{"formula": "uncovered In₀.₅Ga₀.₅As (110) crystal face", "case": "etch step HBr(g) → Br (on 1 In) + H (on 1 As) (HBr splitting its H-Br bond, starting over In and As), 1.46 nm² cell", "xc": "r²SCAN+rVV10", "remark": "the alloy is an ordered stand-in", "change in the cell's outward dipole (with the products adsorbed, from the surface before the step) [e Å]": -0.26}
{"formula": "Br/Si(111) at a coverage of one Br on every top-layer Si atom", "case": "etch step (*Si)3SiBr + H2O(g) + H2O(g) → (*Si)3Si(OH) + HBr(g) + H2O(g) (H2O replacing Br, with a second H2O as the proton's relay), 1.15 nm² cell", "xc": "r²SCAN+rVV10", "change in the cell's outward dipole (after the step, with any gaseous product gone, from the surface before the step) [e Å]": 0.03}
{"formula": "OH/NH-terminated β-Si₃N₄(0001) (6.0 OH/nm², 6.0 NH/nm²)", "case": "etch step (*N)Si(OH)3 + H2O(g) → *NH + Si(OH)4(g) (H2O breaking the last Si-N back bond; once the site has reacted with 2 H2O), 1.50 nm² cell", "xc": "r²SCAN+rVV10", "remark": "the reference surface relaxed to a lower form; the surface is metastable, as it has a lower form", "change in the cell's outward dipole (at the transition state, from the surface before the step) [e Å]": 0.06, "change in the cell's outward dipole (after the step, with any gaseous product gone, from the surface before the step) [e Å]": 0.03}
{"formula": "AlN(10-10), with one NH2 on each top Al and one H on each top N", "case": "reaction N-H* + SiH2(NEt2)2 → N-SiH2(NEt2)* + HNEt2 (first ligand exchange), 0.93 nm² cell", "xc": "r²SCAN+rVV10", "change in the cell's outward dipole (after the step, with any gaseous product gone, from the surface before the step) [e Å]": -0.03}
{"formula": "adsorbate-free AlAs(001)-c(4×4)β", "case": "reaction Al(CH3)3(g) → Al(CH3)2* + CH3* (dissociative adsorption) at the two atoms of one dimer (bare As and bare As), the dimer is the middle one of its block, 1.28 nm² cell", "xc": "r²SCAN+rVV10", "change in the cell's outward dipole (at the transition state, from the surface before the step) [e Å]": 0.46, "Hirshfeld charge of the reacting Al atom (at the transition state) [e]": 0.47, "Hirshfeld charge of the reacting C atom (at the transition state) [e]": -0.18, "change in the cell's outward dipole (with the products adsorbed, from the surface before the step) [e Å]": 0.17}
{"formula": "clean GaP(110)", "case": "reaction P2(g) → P2* (adsorption of a growth species), 1.25 nm² cell", "xc": "r²SCAN+rVV10", "change in the cell's outward dipole (with the molecule adsorbed, from the slab before adsorption) [e Å]": -0.17}
{"formula": "(101) surface of α-cristobalite SiO₂ with 4.9 Q³ silanols per nm²", "case": "reaction O-H* + SnCl4 → O-SnCl3* + HCl (first ligand exchange), 1.63 nm² cell", "xc": "r²SCAN+rVV10", "change in the cell's outward dipole (after the step, with any gaseous product gone, from the surface before the step) [e Å]": 0.28}
{"formula": "pristine (10-10) facet of hexagonal wurtzite ZnO", "case": "etch step CF3I(g) → CF3 (on 1 O) + I (on 2 Zn) (CF3I breaking its C-I bond), 1.34 nm² cell", "xc": "r²SCAN+rVV10", "change in the cell's outward dipole (with the products adsorbed, from the surface before the step) [e Å]": -0.17}
{"formula": "Si₀.₅Ge₀.₅(100)(2×1) with two H per dimer (one on each atom)", "case": "etch step H2O2(g) → H2O (near the surface, with no covalent bond to it) + O (on the site's neighbour Si and a further Si), with the surface's Si-Si parted (the first reaction of H2O2 near the Ge-Si back bond of (*Ge)(*Si)(*SiH)GeH), near the site: one Si that starts bonded to Si at 2.34, Si at 2.36, Si at 2.39 and Ge at 2.40 Å, 1.22 nm² cell", "xc": "r²SCAN+rVV10", "remark": "one random arrangement of the alloy", "change in the cell's outward dipole (at the transition state, from the surface before the step) [e Å]": 0.04, "Hirshfeld charge of the reacting Si atom (at the transition state) [e]": 0.06, "change in the cell's outward dipole (with the products adsorbed, from the surface before the step) [e Å]": -0.08}
{"formula": "bare m-HfO₂(-111)", "case": "reaction NH3 → NH2* + H* (dissociative adsorption), 1.31 nm² cell", "xc": "r²SCAN+rVV10", "change in the cell's outward dipole (with the products adsorbed, from the surface before the step) [e Å]": 0.11}
{"formula": "amorphous Si2N2O with 1.7 NH2, 3.4 OH and 3.4 NH per nm²", "case": "etch step (*NH)2(*O)Si(OH) + H2O(g) → (*NH)2Si(OH)2 + *OH (H2O breaking the Si-O back bond), at the Si that starts bonded to O at 1.62, O at 1.66, N at 1.70 and N at 1.73 Å, whose 1.66 Å bond breaks, 1.18 nm² cell", "xc": "r²SCAN+rVV10", "remark": "its edge-sharing tetrahedra may be unusually reactive; one patch of a glass that a learned potential made; one site of one small amorphous model; the surface is metastable, as it has a lower form", "change in the cell's outward dipole (with the products adsorbed, from the surface before the step) [e Å]": -0.15}